DFT results

At the r2SCAN level, orthorhombic LiEuHfF7 (Cmcm) shows a formation enthalpy of -3.87 eV atom⁻¹.
At the r2SCAN+rVV10 level, trigonal PbIn2Te4 (P-3m1) shows a crystallographic density D_x of 6.07 g cm⁻³, a formation energy ΔE_cp relative to the most competing phases of 60 meV/atom and a crystal binding energy relative to isolated atoms of 3.01 eV atom⁻¹.